Computed values

* In-O bond scission by aqueous HF2⁻ in In(OH)2(H2O)-OSi(OH)3 (a model cluster for In silicate), extra explicit waters: 3, etchant: 1 M, path: new group binds to the metal first: LC-ωPBE-D3(BJ)/SMD//B3LYP-D4 (remark: this method missed its lab check; includes the metal's uptake of water; the metal may hold too few waters; forms with a further bridge, which can be much lower, were left out) Gibbs energy of the third intermediate relative to the separated reactants (with the bond whole and a new group other than water on the metal, 25 °C) -42.4 kJ/mol, Gibbs energy of the fourth transition state relative to the separated reactants (In-O breaks, 25 °C) -25.8 kJ/mol, Gibbs energy of the product complex relative to the separated reactants (25 °C) -47.3 kJ/mol
* cleavage of the Si–N bond by aqueous OH⁻ in the SiF3-N(CH3)2 cluster model of SiCN, 3 additional explicit H₂O, etchant at 1 mol L⁻¹, associative reaction path: ωB97M-V/C-PCM//B3LYP-D4 (remark: this method missed its lab check) Gibbs energy of the third intermediate relative to the separated reactants (adduct, 25 °C) -73.7 kJ/mol, Gibbs energy of the product complex relative to the separated reactants (25 °C) -121.3 kJ/mol
* cleavage of the Si–O bond by aqueous OH⁻ in the Si(OSiH3)F2-OSiH3 cluster model of SiO2, 6 additional explicit H₂O, etchant at 1 mol L⁻¹, associative reaction path: ωB97M-V/SMD//B3LYP-D4 (remark: this method missed its lab check) Gibbs energy of the third intermediate relative to the separated reactants (adduct, 25 °C) 8.9 kJ/mol, Gibbs energy of the fourth transition state relative to the separated reactants (H transfer, 25 °C) 11.3 kJ/mol, Gibbs energy of the fourth intermediate relative to the separated reactants (adduct, 25 °C) 0.6 kJ/mol, Gibbs energy of the fifth intermediate relative to the separated reactants (adduct, 25 °C) 0.4 kJ/mol, Gibbs energy of the product complex relative to the separated reactants (25 °C) -42.6 kJ/mol
* the aqueous cleavage of the Si-B bond of SiF3-BH3⁻ (a cluster model of boron-doped silicon) by OH⁻, 3 further explicit waters, etchant at 1 mol/L, associative path: r²SCAN-D4/SMD//B3LYP-D4 (remark: this method missed its lab check; continuum solvation is poor at so high a charge) Gibbs energy of the third intermediate relative to the separated reactants (adduct, 25 °C) -5.4 kJ/mol, Gibbs energy of the product complex relative to the separated reactants (25 °C) -109.5 kJ/mol
* Si–O bond cleavage in SiF3-OSn(OH)3 (tin silicate cluster model) by HF with H3O⁺ in aqueous solution, with 3 extra water molecules treated explicitly, 1 mol L⁻¹ preassembled etchant, via an associative pathway: ωB97M-V/SMD//B3LYP-D4 (remark: this method missed its lab check; includes the metal's uptake of water; the metal may hold too few waters; forms with a further bridge, which can be much lower, were left out) Gibbs energy of the third intermediate relative to the separated reactants (adduct, 25 °C) -75.2 kJ/mol, Gibbs energy of the fourth transition state relative to the separated reactants (Si-O breaks and H transfer, 25 °C) -44.7 kJ/mol, Gibbs energy of the product complex relative to the separated reactants (25 °C) -59.4 kJ/mol
* the aqueous cleavage of the Si-N bond of SiF3-NHSiH3 (a cluster model of silicon nitride) by F⁻, 6 further explicit waters, etchant at 1 mol/L, associative path: ωB97M-V/SMD//B3LYP-D4 (remark: this method missed its lab check) Gibbs energy of the third intermediate relative to the separated reactants (adduct, 25 °C) -7.9 kJ/mol, Gibbs energy of the fourth intermediate relative to the separated reactants (adduct, 25 °C) -67.3 kJ/mol, Gibbs energy of the fifth transition state relative to the separated reactants (Si-N breaks, 25 °C) -46.5 kJ/mol, Gibbs energy of the product complex relative to the separated reactants (25 °C) -56.3 kJ/mol